First-principles data

At the LAK on r2SCAN geometries level, a Zn atom (bonded to 5 O; 3.43 Å from the defect) at an O vacancy (charge 0; the missing O was bonded to 2 In and 1 Ga; nearest metals Ga at 1.6 Å, In at 1.8 Å, In at 2.4 Å, Ga at 3.3 Å and Zn at 3.4 Å) in amorphous InGaZnO4 cooled from the melt at 3 K/ps (remark: such values missed their lab check; a learned potential made the glass) shows a nuclear quadrupole coupling constant C_Q of ⁶⁷Zn of -21.2 MHz.